Compound, Case, Theory, Remark, Initial-state Ga 1s binding-energy shift (relative to its element's mean in the defect-free film) [eV], Initial-state Ga 1s binding-energy shift (relative to the same atom without the defect) [eV]
In-Ga-O in the amorphous phase (In:Ga at. ratio 1:5), "Ga atom (bonded to 4 O; to 5 O without the defect; 3.67 Å from the defect) at an O vacancy (charge 0; the missing O was bonded to 3 Ga; nearest metals Ga at 1.5 Å, Ga at 1.8 Å, Ga at 2.4 Å, Ga at 2.9 Å and In at 3.6 Å)", DFT-r2SCAN, not checked against measurements; a learned potential made the glass; with the core hole its sign may differ, -0.05, -0.02
amorphous Ga-Zn oxide (Ga:Zn = 2:1), "Ga atom (bonded to 5 O; 3.54 Å from the defect) at interstitial H (charge -1; as H on metal; nearest metals Ga at 1.6 Å, Ga at 3.3 Å, Ga at 3.4 Å, Ga at 3.5 Å and Ga at 3.5 Å)", DFT-r2SCAN, "not checked against measurements; a learned potential made the glass; usually not the lowest form at this charge; without the cell's charged background, about 0.2 eV higher per unit of positive charge; with the core hole its sign may differ", 0.02, 0.06